Calculated properties

Calculations on Al14Ca12O33 in I-4, no. 82 (r²SCAN-relaxed geometry) with an optimally tuned hybrid yield a theoretical direct band gap of 4.42 eV. In the lab, Al14Ca12O33 (C12A7 cage structure, I-43d) shows an optical gap of 5.0 eV (approximate value).